DFT results

At the HISS level, a Ga dangling bond (backed by three N) with added O near the interface of SiO2 on the polar faces of Al0.25Ga0.75N (0.6 Å into the Al0.25Ga0.75N from interface 1, the metal face, (0001), of Al0.25Ga0.75N against SiO2) (remark: one site in one model; a metastable level in HSE06; a lower structure may be missing; the passivant also bonds to other atoms; the passivant doesn't stay bonded at the defect; the defect moves or rebonds away from this site; the same calculation in HSE06 missed its lab check) shows a transition level above valence band of Al0.25Ga0.75N (+1/0) of 2.17 eV.
At the HISS level, the O-decorated V_N near the interface between Al2O3 and Al0.25Ga0.75N(0001) (1.5 Å into the Al0.25Ga0.75N from interface 1, the Ga face, (0001), of Al0.25Ga0.75N against Al2O3) (remark: one site in one model; one charge is only metastable; the same calculation in HSE06 missed its lab check) shows a transition level above valence band of Al0.25Ga0.75N (+1/0) of 4.73 eV.
At the r²SCAN level, a N_3≡Ge configuration, Ge substituting for the dangling-bond Ga, near the interface of Si3N4 on the polar Al0.25Ga0.75N faces (0.6 Å into the Al0.25Ga0.75N from interface 1, the metal face, (0001), of Al0.25Ga0.75N against Si3N4) (remark: one site in one model; one charge is only metastable; the carrier is trapped on other atoms nearby; the same calculation in HSE06 missed its lab check) shows a transition level above valence band of Al0.25Ga0.75N (0/-1) of 3.35 eV and a transition level above valence band of Al0.25Ga0.75N (-1/-2) of 3.67 eV.